First-principles data

Q: What does r2SCAN (VASP, relaxed) give for the In-on-Si defect in atomic layer 3 (site 4, next to 4 Si atoms) of the Si/amorphous Ti0.33Si0.67 junction, sample 3?
A: The segregation energy relative to the bulk is -0.668 eV, the electron injection barrier shift is 0.554 eV and the volume change on adding the dopant is 7.81 Å³.

Task: estimate the PET-MAD (a learned potential, unrelaxed) result for the Se-on-Si defect in atomic layer 2 (site 1, next to 4 Si atoms) of the Si/amorphous Ti0.33Si0.67 junction, sample 2.
Answer: segregation energy relative to the bulk -0.66 eV